Simulation summary

[GW (G0W0@r²SCAN)] ZnBe3ReN5 [Cc]: computed E_gap = 2.79 eV
[HSE06] AgBaYSe3 [Cmcm]: computed E_gap = 2.11 eV
[HSEsol] BaAu2SnS4 [C2221]: computed E_gap = 1.51 eV
[r2SCAN] Y2TcOs3 [P63/mmc]: computed E_gap = 0.00 eV